Simulation summary

SiC in P63mc, interstitial He at the Si core of the basal 90° Shockley partial, 4H polytype, Burgers vector 1/3⟨1-100⟩, line along ⟨11-20⟩, glide plane (0001), core structure: glide set, with the double-period reconstruction, one defect per 12.3 Å of line by r²SCAN (remark: this method missed its lab check in Si) => Eb to the dislocation (q = 0, Eb > 0 attractive) 0.59 eV